Crystal	Symmetry	System	Functional	Remark	Result
W (tungsten)	Im-3m, #229	ordered alloy formed by replacing 1 out of every 16 W atoms with Os, neutral W15Os supercell, space group Pm-3m, uniaxial tension along [100], transverse stresses relaxed	RPBE	not checked against measurements; earlier instabilities weren't tested	theoretical tensile strength, taken at the first true-stress peak 24.0 GPa; nominal tensile strain at the stress maximum 12.5 %; change in ideal tensile strength relative to the pure host -12.5 %
cubic InAs (indium arsenide)	F-43m, #216	constant hydrostatic P = 4 GPa, tension ∥ [111], other σ_ij relaxed, σ and ε referenced to the state under P alone	DFT-PBEsol	not checked against measurements	theoretical tensile strength, taken at the first true-stress peak 15.1 GPa; nominal tensile strain at the stress maximum 22.5 %